r2SCAN+rVV10 gives the etch step (*O)2Si(CH3)2 + HF(g) + NH3(g) → (*O)SiF(CH3)2 + *OH + NH3(g) (HF breaking the Si-O back bond, with NH3 as the proton's relay) on amorphous SiO$_2$ functionalized with Si-CH$_3$ at 4.1 groups per nm² (at the Si atom initially bonded to two O (1.64, 1.65 Å) and two C (1.84, 1.85 Å), 1.64 Å bond cleaved, 1.45 nm² surface cell) (remark: this method missed its lab check on barriers; may include the release of crowding strain; one patch of a glass that a learned potential made; one site of one small amorphous model) a forward barrier from the adsorbed state of 0.81 eV, an E(TS) − E(separated reactants) of -0.41 eV and a reverse barrier height measured from the adsorbed product state of 0.74 eV.

r2SCAN+rVV10 predicts that the etch step (*Si)2(*SiH)SiF + HF(g) + H2O(g) → (*Si)(*SiH)SiF2 + *SiH + H2O(g) (HF breaking the Si-Si back bond, with H2O as the proton's relay; doped with As; As in place of a subsurface Si, two bonds from the site) on Si(100)(2×1) with two H atoms per dimer (one on each Si) (simulation cell of 1.18 nm²) (remark: this method missed its lab check on barriers; a lower path may exist; a state is metallic, and so sensitive to the k-mesh; for very heavy doping, and the dopant's effect is uncertain by about 0.1 eV) has a forward barrier from the adsorbed state of 1.28 eV, an E(TS) − E(separated reactants) of 0.33 eV and a reverse barrier height measured from the adsorbed product state of 1.52 eV.